Computed values

[r2SCAN] AlB2-type YB2 (P6/mmm), dilute La solute: heat of solution of La on Y's site = 1.71 eV, heat of solution of La on Y's site at saturation = 1.71 eV, change of volume by one atom of La on Y's site = 6.7 Å³, binding energy of La on Y's site with a vacancy = 0.55 eV